Computed values

| Formula | Space group | System | Functional | Remark | Highest stable charge [e] | Lowest stable charge [e] |
|---|---|---|---|---|---|---|
| ordered In0.125Al0.875N | Cm, monoclinic | Ca_{Al} center, ordered-alloy cell, site 2a, N coordination number 4, mean interatomic distance to these N atoms 1.91 Å | r²SCAN with HSE06 band edges | a further charge may be stable; this method missed its lab check | 0.00 | -1 |
| zinc-blende GeSi | F-43m | As on Ge's site | hybrid DFT (HSE06) | a further charge may be stable; this method missed its lab check | 1 | 0.00 |